DFT results

HfGeSi4N8 (Pm) was studied in DFT (PBEsol), where its largest normal-mode wavenumber at the simulation cell's Brillouin-zone center equals 1065 cm⁻¹.
Within PET-OMat-S (machine-learned potential), intermetallic AuCuSn2 (P-3m1) (remark: without LO-TO splitting) is found to have a highest optical phonon frequency at Γ of 201 cm⁻¹.
9R-zinc(II) sulfide (R3m) was studied in DFT (PBE), where its theoretical minimum direct energy gap equals 2.375 eV. Experimentally, ZnS (zincblende, F-43m) has a band gap of 3.54 eV (300 K, direct).
Within DFT (PBEsol), Na4Ta2NbBiO12 (I4/mmm) is found to have a CBM effective mass of 0.40 mₑ.